Crystal & Space group & experiment & Functional & Formation energy [eV per atom] \\
\hline
Pd$_3$Ba & R$\bar{3}$m & - & r²SCAN & -0.51 \\
BeTa$_3$B$_5$ & P$\bar{6}$2m & - & r²SCAN & -0.72 \\
Na$_2$SiO$_4$H$_2$ & C2 & - & r²SCAN & -2.01 \\
NaC$_3$ & P6$_3$/mmc & - & r²SCAN+rVV10 & 0.02 \\
HoLi$_3$Cl$_6$ & P321 & - & r²SCAN+rVV10 & -2.34 \\
BaThIr & Cmcm & - & r²SCAN+rVV10 & -0.54 \\
Ni$_2$Sb$_3$P & Pm & - & r²SCAN & -0.18 \\
BaSm2PtO5 & P4/mbm & - & r²SCAN & -2.92 \\
Ca3IrC & Immm & - & r²SCAN+rVV10 & -0.22 \\
CdYCsSe$_3$ & Cmcm & - & r²SCAN & -1.61 \\
NiAs-type magnesium selenide & - & MgSe (NaCl type (B1), Fm-3m): formation enthalpy -272 kJ/mol (298 K) & r²SCAN+rVV10 & -1.46 \\
ThTeS & P213 & - & r²SCAN+rVV10 & -1.83 \\